Crystal  Space group  System  Method  Result
CoPt2W  Cmcm  -  DFT (PBEsol)  electronic density of states near the Fermi level (within about 0.4 eV) 0.893 states/eV per atom; spin polarization ratio near the Fermi energy -15.07 %; largest atomic spin magnetic moment 0.418 Bohr magnetons; energy of mixing ΔE_mix (reference states: WCo3 and WPt3, both in space group P63/mmc) -0.353 meV per atom
Mo3S4Se4Sn  P3m1  S-site As (site 2 of 4), 1-in-12 replacement  HSEsol  electronic density of states near the Fermi level (within about 0.4 eV) 0.142 states/eV per atom
CoFe3In4Ti8  P1  -  vdW-DF-C09  electronic density of states near the Fermi level (within about 0.4 eV) 0.859 states/eV per atom
RhRu4  P-3m1  -  DFT-LDA  electronic density of states near the Fermi level (within about 0.4 eV) 0.923 states/eV per atom
Ni9SbTi2  P4/mmm  Sb-site Pb, 1-in-4 replacement  DFT-LDA  electronic density of states near the Fermi level (within about 0.4 eV) 0.472 states/eV per atom
InPt6W  P4/mmm  neutral In antisite on the Pt site (next to 4 In and 8 Pt), calculated in a cell of 32 atoms  hybrid DFT (HSE06)  electronic density of states near the Fermi level (within about 0.4 eV) 0.523 states/eV per atom
Au3CuMg  C2/c  Mg-site Sn, 1-in-6 replacement  OFR2  electronic density of states near the Fermi level (within about 0.4 eV) 0.288 states/eV per atom
L12 NbRu3  Pm-3m  -  SG4  electronic density of states near the Fermi level (within about 0.4 eV) 1.117 states/eV per atom
MoTe8Ti2W  Pmm2  Mo-site Cr, 1-in-4 replacement  rVV10  electronic density of states near the Fermi level (within about 0.4 eV) 0.724 states/eV per atom; spin polarization ratio near the Fermi energy -1.23 %; total magnetization of the cell 2.894 Bohr magnetons; largest atomic spin magnetic moment 2.482 Bohr magnetons
Nb5Te4  I4/m  -  vdW-DF2  electronic density of states near the Fermi level (within about 0.4 eV) 0.668 states/eV per atom
TaS4  C2/c  Sb substituting for S (site 4 of 4), 3.12% Sb  rVV10  electronic density of states near the Fermi level (within about 0.4 eV) 0.147 states/eV per atom
La3AlO  Cmcm  Zr substituting for La (15-fold site), 1 in 18  TM  electronic density of states near the Fermi level (within about 0.4 eV) 0.839 states/eV per atom
Ta3Mn  P4/mmm  V substituting for Ta (13-fold site), 1 in 24  DFT (r2SCAN)  electronic density of states near the Fermi level (within about 0.4 eV) 0.672 states/eV per atom
TiAl3-type Pd3Ta  -  Pd-site Ag (site 2 of 2), 1-in-27 replacement  DFT (r2SCAN)  electronic density of states near the Fermi level (within about 0.4 eV) 0.376 states/eV per atom
Al2C4Ta3Zr3  P3m1  neutral Al antisite on the Ta site (site 2 of 3), calculated in a cell of 36 atoms  HISS  electronic density of states near the Fermi level (within about 0.4 eV) 0.262 states/eV per atom
Mg6IrZn  I4/mmm  Cd substituting for Zn, 1 in 9  DFT (r2SCAN)  electronic density of states near the Fermi level (within about 0.4 eV) 0.290 states/eV per atom
Sc4As2SeS  P2/m  neutral As vacancy (site 1 of 2), 32-atom cell  DFT (PBEsol)  electronic density of states near the Fermi level (within about 0.4 eV) 0.435 states/eV per atom
AlPt5  Cmmm  Pt-site Co (site 1 of 3), 1-in-30 replacement  hybrid DFT (HSE06)  electronic density of states near the Fermi level (within about 0.4 eV) 0.467 states/eV per atom; spin polarization ratio near the Fermi energy -0.32 %; total magnetization of the cell 5.762 Bohr magnetons; largest atomic spin magnetic moment 2.439 Bohr magnetons
AsMn4Ru8Sb3  Pm-3m  -  DFT (PBEsol)  electronic density of states near the Fermi level (within about 0.4 eV) 0.571 states/eV per atom; spin polarization ratio near the Fermi energy 84.62 %; largest atomic spin magnetic moment 3.633 Bohr magnetons; magnetocrystalline anisotropy energy (positive for an easy axis) 0.000 meV per atom; magneto-crystalline anisotropy energy (MAE) per volume (positive values favour an easy axis) 0.000 MJ/m³; orbital magnetic moment of the most magnetic element 0.035 Bohr magnetons
SnTa3  Pm-3n  -  r2SCAN+SOC  electronic density of states near the Fermi level (within about 0.4 eV) 0.949 states/eV per atom
Cd3Cu6MgPdPt  R3m  -  DFT (PBEsol)  electronic density of states near the Fermi level (within about 0.4 eV) 0.302 states/eV per atom; energy of mixing ΔE_mix (reference states: Mg4PdPtCu6 and Cd4PdPtCu6, both in space group R-3m) -16.37 meV per atom
ScTiPd2  P4/mmm  neutral Sc-on-Pd antisite, 32-atom cell  HISS  electronic density of states near the Fermi level (within about 0.4 eV) 0.650 states/eV per atom
NbPt3  Pmmn  -  DFT (r2SCAN)  electronic density of states near the Fermi level (within about 0.4 eV) 0.558 states/eV per atom
AlGa5Sn  P4/mmm  -  DFT (r2SCAN)  electronic density of states near the Fermi level (within about 0.4 eV) 0.362 states/eV per atom